First-principles data

Q: What does HSE03 give for the point defect Y_i⁰ in yttrium ruthenium cobalt silicide Y2Ru3CoSi4 in P-4m2 (simulation box of 30 atoms)?
A: The density of states within about 0.4 eV of the Fermi level is 0.315 states/eV per atom.

Task: estimate the DFT-LDA result for the calcium copper fluoride CaCuF5 in P-1 (remark: not the ground state).
Answer: density of states within about 0.4 eV of the Fermi level 0.494 states/eV per atom and largest spin moment on one atom 0.000 μB